Simulation summary

When Heusler MnNi$_2$Sb in Fm$\bar{3}$m is calculated with r2SCAN meta-GGA, the net magnetic moment μ is 1.08 μB/atom. In experiments on MnNi2Sb (Fm-3m), the saturation moment per atom is 0.88 μB (L21, spontaneous magnetisation at 4.2 or 5 K). When the rubidium sodium zirconium fluoride RbNaZrF$_6$ in Pnma is calculated with r2SCAN0, the net magnetic moment μ is 0.00 μB/atom. When Heusler MnNi$_2$Si is calculated with r2SCAN meta-GGA, the net magnetic moment μ is 1.07 μB/atom. We ran r2SCAN meta-GGA on intermetallic LaRhIn$_4$ in Pmma and found that its net magnetic moment μ is 0.00 μB/atom. We ran r2SCAN meta-GGA on ThFeNi4 in F-43m and found that its net magnetic moment μ is 0.69 μB/atom. When intermetallic Hf$_4$Os$_3$Ir in I4/mmm is calculated with r2SCAN meta-GGA, the net magnetic moment μ is 0.00 μB/atom. When the tungsten manganese iron boride W$_4$MnFeB$_4$ in P4/mbm is calculated with r2SCAN meta-GGA, the net magnetic moment μ is 0.01 μB/atom. We ran r2SCAN meta-GGA on GdThGe4 in P6/mmm and found that its net magnetic moment μ is 0.00 μB/atom. When CsNa2Pb2Cl7 in I4/mmm is calculated with r2SCAN meta-GGA, the net magnetic moment μ is 0.00 μB/atom. When chalcopyrite GaCuTe$_2$ is calculated with GGA-PBEsol, the net magnetic moment μ is 0.00 μB/atom. We ran r2SCAN meta-GGA on the uranium cobalt hydride UCoH in Cmcm and found that its net magnetic moment μ is 0.00 μB/atom. We ran r2SCAN+rVV10 on CoZnGa2 in P42/mnm and found that its net magnetic moment μ is 0.00 μB/atom. When BaCaMn4As4 in P4/mmm is calculated with r2SCAN meta-GGA, the net magnetic moment μ is 0.00 μB/atom. When Mg$_6$CsSe$_6$Br in Imm2 is calculated with r2SCANh, the net magnetic moment μ is 0.00 μB/atom. When ThFeNi2Pt2 in Amm2 is calculated with r2SCAN meta-GGA, the net magnetic moment μ is 0.60 μB/atom. We ran vdW-DF-cx on h-BN and found that its net magnetic moment μ is 0.00 μB/atom. When famatinite-type Cu$_3$AsSe$_4$ is calculated with r2SCAN+rVV10, the net magnetic moment μ is 0.00 μB/atom. When intermetallic K$_2$Au in I4/mcm is calculated with GGA-PBE, the net magnetic moment μ is 0.00 μB/atom. When the manganese boride Mn$_4$B$_3$ in C2/c is calculated with GGA-PBE, the net magnetic moment μ is 0.10 μB/atom. We ran r2SCAN+rVV10 on Pd2PtS6 in P21/c and found that its net magnetic moment μ is 0.00 μB/atom. We ran r2SCAN meta-GGA on the lanthanum hydride La$_2$H$_5$ in I4$_1$/amd and found that its net magnetic moment μ is 0.00 μB/atom. When Rb3BF6 in Fm-3m is calculated with GGA-PBE, the net magnetic moment μ is 0.00 μB/atom. We ran r2SCAN meta-GGA on intermetallic CeIr$_2$Sn$_2$ in P4/nmm and found that its net magnetic moment μ is 0.00 μB/atom. We ran GGA-PBE on the cesium calcium chloride Cs$_2$CaCl$_4$ in I4/mmm and found that its net magnetic moment μ is 0.00 μB/atom.